Calculated properties

Task: estimate the HSE06 result for the lithium indium oxide Li5InO4 in P2/m.
Answer: calculated band gap Eg 5.0 eV

Q: What does r²SCAN give for the Ba-Cu-Zn compound Ba2CuZn in R3m?
A: The crystallographic density Dx is 4.41 g/cm³, the E_hull (compound itself excluded from the hull) is 6 meV/atom, the crystal binding energy relative to isolated atoms is 2.48 eV/atom and the DOS at EF is 0.91 per eV per atom.

Q: What does LDA give for hexagonal LaCl3 in P63/m?
A: The TDDFT absorption depth at 30.4 nm is 74.2 nm, the TDDFT absorption depth at 58.4 nm is 9.1 nm, the reflectivity at 30.4 nm (TDDFT) is 0.67 %, the reflectivity at 58.4 nm (TDDFT) is 6.9 % and the α⁻¹(30.4 nm)/α⁻¹(58.4 nm) is 8.2.

Task: estimate the r2SCAN+rVV10 result for the sodium barium phosphide NaBaP in P-62m.
Answer: static relative permittivity εs entering the polaron model 17.5

Task: estimate the r2SCAN+rVV10 result for KTlTe3 in C2/c (gap: own, wavelength: 2000, thickness: 500).
Answer: calculated offset of the absorption edge above Eg 0.28 eV, calculated Kane energy EP of the lowest direct interband transition 0.04 eV, spread of the absorption onset energy E_onset between polarisations 0.08 eV, optical absorption coefficient α at 2000 nm 0.00 per μm, theoretical maximum solar cell efficiency for a film 500 nm thick 23.7 % and index of refraction at 2000 nm 4.20

Q: What does GGA-PBE give for the titanium rhodium hydride Ti2RhH2 in I4/mmm?
A: The net magnetization is 0.0 Bohr magnetons per atom.

Task: estimate the r2SCAN+rVV10 result for the cesium calcium bromide CsCaBr3 in P63/mmc.
Answer: volume 36 Å³/atom

Q: What does a learned potential, quasi-harmonic to first order, on a structure that the potential relaxed and DFT didn't give for the lanthanum cobalt nickel boride LaCo6Ni6B6 in R-3m?
A: The direction-averaged linear CTE at 300 K (MLIP) is 8.0 ppm/°C, the mean linear thermal expansion coefficient from 300 to 1000 K predicted by a machine-learning potential is 9.3 ppm/°C, the Grüneisen γ (300 K, ML potential) is 1.47, the (∂P/∂T)_V at 300 K from a machine-learned interatomic potential is 4.94 MPa/K, the αa(300 K) from a machine-learned interatomic potential is 8.5 ppm/°C and the αb (300 K, MLIP) is 8.5 ppm/°C.

Q: What does HSE06 give for RbN4Cl in P-4m2?
A: The calculated band gap Eg is 5.1 eV.

Task: estimate the r2SCAN+rVV10 result for the mercury tungsten sulfide HgW2S4 in P-6m2.
Answer: volume 23 Å³/atom

Q: What does a learned potential, Reuss's bound at 300 K, on a structure that the potential relaxed and DFT didn't give for the Nb-Ga compound Nb5Ga4 in P63/mcm?
A: The KR (300 K, MLIP) is 164.7 GPa.

Q: What does r²SCAN give for the Ca-Cu-In compound CaCu4In in F-43m?
A: The calculated band gap Eg is 0.0 eV.

Q: What does r2SCAN+rVV10 give for RbSCN in Ima2?
A: The net magnetization is 0.0 Bohr magnetons per atom.

Q: What does r²SCAN give for the barium cerium titanium oxide Ba2CeTiO6 in C2/m?
A: The crystallographic density Dx is 6.23 g/cm³, the E_hull (compound itself excluded from the hull) is 12 meV/atom and the crystal binding energy relative to isolated atoms is 6.38 eV/atom.

Task: estimate the PBEsol with the coupling to phonons result for MgZrHg6 in Fm-3m.
Answer: Sommerfeld constant γ 17.58 mJ/(mol K²)

Task: estimate the r²SCAN result for Na2TiN2 in Ibam.
Answer: calculated band gap Eg 2.1 eV

Q: What does r2SCAN+rVV10 give for the sodium scandium sulfide NaScS2 in R-3m?
A: The calculated band gap Eg is 2.0 eV.

Q: What does GGA-PBEsol give for SbAsO4 in P21/m?
A: The formation energy is -1.3 eV/atom.

Q: What does r²SCAN give for Li2MoO4 in I-42m (remark: without LO-TO splitting)?
A: The highest-frequency Γ mode without LO–TO splitting is 909 1/cm.

Task: estimate the r²SCAN result for SnPO3F in Cc.
Answer: crystallographic density Dx 3.52 g/cm³, E_hull (compound itself excluded from the hull) 29 meV/atom and crystal binding energy relative to isolated atoms 4.88 eV/atom

Task: estimate the r²SCAN result for the rubidium sodium magnesium fluoride RbNaMg2F6 in I4mm.
Answer: volume 13 Å³/atom

Q: What does r2SCAN+rVV10 give for CaPtN in P42/mmc?
A: The width of the hyperbolic energy window is 1.40 eV, the C* value in CIELAB colour space is 15, the L* is 69, the color coordinate a* is 9, the CIE b* is 11 and the minimum plasma frequency over polarization directions is 0.97 eV.

Q: What does r2SCAN, for the best-conducting or the mean polarisation give for the Ba-Pt-Al compound BaPt2Al2 in P4/nmm (remark: above a zero of ε1 at 3.11 eV that is too damped to count)?
A: The lowest plasmon energy for the most conductive or the average polarisation is 12.18 eV.

Task: estimate the r²SCAN result for the magnesium sulfide MgS in P3m1.
Answer: high-frequency dielectric constant 3.99, lowest optical phonon frequency at Γ 26 1/cm and highest Γ-point phonon frequency including LO–TO splitting 443 1/cm
In the lab, MgS (rock salt, Fm-3m) shows an electronic permittivity of 5.1.

Task: estimate the r2SCAN with independent particles and G0W0's gap, where absorption reaches 1 per μm result for Mg2Si in Fm-3m (remark: by direct transitions alone, 1.90 eV above the indirect gap).
Answer: photon energy at α = 1 × 10⁴ cm⁻¹ 2.68 eV

Q: What does r²SCAN give for TlY2Th2O6 in I4/mmm?
A: The formation energy is -3.5 eV/atom.

Q: What does r²SCAN give for CuPN2 in R-3m?
A: The calculated minimum direct energy gap is 1.11 eV.

Q: What does a learned potential, quasi-harmonic to first order, on a structure that the potential relaxed and DFT didn't give for LaNiGe in Pnma?
A: The direction-averaged linear CTE at 300 K (MLIP) is 20.7 ppm/°C, the Grüneisen γ (300 K, ML potential) is 2.07, the (∂P/∂T)_V at 300 K from a machine-learned interatomic potential is 4.20 MPa/K, the αa(300 K) from a machine-learned interatomic potential is 32.2 ppm/°C, the αb (300 K, MLIP) is 1.1 ppm/°C and the MLIP-predicted c-axis CTE at 300 K is 28.9 ppm/°C.

Task: estimate the GGA-PBEsol result for Li2CaSiO4 in Pc.
Answer: formation energy -2.7 eV/atom

Q: What does r2SCAN+rVV10 give for cubic RbPbF3?
A: The crystallographic density Dx is 5.35 g/cm³, the E_hull (compound itself excluded from the hull) is 86 meV/atom and the crystal binding energy relative to isolated atoms is 3.97 eV/atom.

Q: What does r2SCAN+U, harmonic give for Ac2CoGaO6 in Fm-3m (element: Ac)?
A: The lowest optical phonon frequency at Γ from r2SCAN+U (negative if imaginary) is 12 1/cm, the highest zone-centre mode frequency from r²SCAN+U, neglecting LO–TO splitting is 738 1/cm, the lowest phonon frequency at cell-doubling wave vectors (r2SCAN+U, negative if imaginary) is 75 1/cm, the largest imaginary phonon frequency (r2SCAN+U, reported as negative, 0 if none) is 0 1/cm, the maximum phonon frequency (r2SCAN+U) is 738 1/cm and the centroid of the r2SCAN+U phonon DOS is 313 1/cm.

Q: What does GGA-PBEsol give for the titanium niobium gallium boride Ti2NbGaB4 in P3m1?
A: The e-ph-limited resistivity at 300 K, minimised over current direction is 21.55 μΩ-cm, the maximum-to-minimum directional resistivity ratio is 1.40, the phonon-limited electrical resistivity at 77 K from the Ziman formula is 1.95 μΩ-cm, the phonon-limited temperature coefficient of resistivity α (300 K) is 0.45 % per K, the electron mean free time in the Drude model at 300 K is 25.5 fs and the DFT-PBEsol intraband plasma frequency is 2.84 eV.